First-principles data

bixbyite In2O3 (space group Ia-3), Zr on In's site next to interstitial F, charge 0, on the In site with 6 O at 2.13 to 2.23 Å, atom: Zr with 6 O at 2.07 to 2.21 Å and 1 F at 2.12 Å, part of the defect / DFT-r2SCAN / ground-state Bader charge of Zr 2.68 e
Ti3SiC2 (titanium silicon carbide) (space group P63/mmc), substitutional Zr on the Ti site (Zr_Ti), lowest-energy inequivalent site / DFT-r2SCAN / q_Bader(Zr) 1.71 e / magnetic moment on the Zr atom 0 μB / defect relaxation volume 6.6 Å3 / minimum Zr-C distance 2.22 angstrom / minimum Zr-Si distance 2.76 angstrom